crystal & space group & case & theory & result \\
\hline
La$_6$Pb$_3$O$_2$ & I4/mmm & - & TM & D(E) averaged from about 0.4 eV below to about 0.4 eV above E$_F$ 0.569 states/eV per atom \\
Y2Ru4Ge2AsP & Amm2 & - & SOGGA & D(E) averaged from about 0.4 eV below to about 0.4 eV above E$_F$ 0.410 states/eV per atom \\
CuC$_2$P$_3$ & Cmcm & - & rVV10 & D(E) averaged from about 0.4 eV below to about 0.4 eV above E$_F$ 0.311 states/eV per atom \\
Cr$_3$WSb$_8$ & P422 & -2.4% biaxial strain parallel to (110) & DFT-LDA & D(E) averaged from about 0.4 eV below to about 0.4 eV above E$_F$ 0.728 states/eV per atom; spin polarisation near the Fermi level 22.56 %; maximum atom-resolved spin moment 2.694 μ_B \\